DFT results

Within PBEsol, Co4Be17Al3 [P-43m] is found to have a ρ(300 K) for 8 nm × 8 nm wire of 49.4 μΩ-cm. Within r²SCAN, rhombohedral InGaTeSe [R3m] is found to have a ρ of 5.19 g cm⁻³, an E_compound − E_competing phases of 31 meV/atom and a cohesive energy of 3.06 eV/atom. Within r²SCAN, orthorhombic TbB3O6 [Ibam] is found to have a r2SCAN full-QHA average linear CTE at 300 K of 3.9 ×10⁻⁶ K⁻¹, a degree of cancellation of the positive thermal expansivity contribution by negative-γ phonon modes at T = 300 K (r2SCAN meta-GGA) of 15 %, a minimum principal CTE α_min at 300 K (r2SCAN) of -3.5 ×10⁻⁶ K⁻¹, a r2SCAN linear thermal expansion coefficient (LTEC) along the direction of maximum expansion at 300 K of 12.4 ×10⁻⁶ K⁻¹ and a thermal expansion coefficient along the axis of lowest expansion at 300 K calculated with r2SCAN of -3.5 ×10⁻⁶ K⁻¹. hexagonal Zr2Nb3MoB12 [P6/mmm] was studied in r²SCAN, where its volume per atom equals 9.5 Å^3/atom. hexagonal LiTa2N3 [P6_3/mcm] was studied in r²SCAN, where its ρ × λ equals 36.5 10⁻¹⁶ Ω m², its resistivity–mean free path product along the most favorable axis equals 30.6 10⁻¹⁶ Ω m², its resistivity times electron mean free path along the axis where the product is largest equals 58.8 10⁻¹⁶ Ω m² and its transport spin polarisation Pt (negative for minority spin) equals 0.00 %. cubic TbCu2Al [Fm-3m] was studied in r²SCAN, where its E_f equals -0.38 eV/atom. monoclinic SrPtH3 [C2/c] was studied in DD-r²SCANH with spin-orbit coupling, where its theoretical band gap equals 2.32 eV. Within DD-RSH-CAM with spin-orbit coupling, tetragonal ordered BeSe0.5S0.5 [P-4m2] is found to have a theoretical energy by which the lowest direct gap exceeds the band gap with the DD-RSH-CAM functional of 0.18 eV. rhombohedral CaAgI3 (01-15) [R-3] was studied in r²SCAN, where its E_surf equals 0.11 J m-2. rhombohedral BSF7 [R3] was studied in a learned potential, harmonic, on a structure that the potential relaxed and DFT didn't, where its MLIP-predicted lowest ω_opt(Γ) (< 0 if imaginary) equals 53 cm^-1, its ω_max(Γ) (MLIP, no LO-TO splitting) equals 1182 cm^-1, its MLIP-predicted frequency of the softest cell-doubling mode (negative for an unstable mode) equals 10 cm^-1, its most negative phonon frequency (MLIP, 0 if no imaginary modes) equals 0 cm^-1, its upper limit of the phonon spectrum predicted by an ML potential equals 1234 cm^-1 and its mean phonon frequency ⟨ω⟩ (MLIP) equals 437 cm^-1. orthorhombic SnICl [Pnma] (carriers: electrons) was studied in HSE06 with spin-orbit coupling where it matters, at 300 K, where its conduction-band DOS effective mass from HSE06 equals 2.46 m_0. monoclinic PbGdFeTiO6 [Pc] was studied in r²SCAN, where its E_f equals -2.60 eV/atom. Within r²SCAN, for the best-conducting or the mean polarisation, trigonal Ba3C6F5 [P3m1] is found to have an Epl of the lowest plasmon mode (best-conducting or average polarization) of 2.18 eV. tetragonal SrCu2SiTe4 [I-42m] (temperature: 600, bands: hse06, carriers: electrons, doping: 19) was studied in phonons at Γ and the response to a field (r²SCAN), where its ε_static as supplied to AMSET equals 12.5 and its effective polar-mode energy Epo equals 16 meV. Within PBEsol, at 300 K with vibrations, trigonal Na5Sr6Mg7 [P-3m1] is found to have a PBEsol volume at 300 K including vibrational effects of 35.23 Å^3/atom. Within r²SCAN, orthorhombic Li2In3Ge3 (1 0 0) [Imm2] is found to have an E_surf of 0.71 J m-2.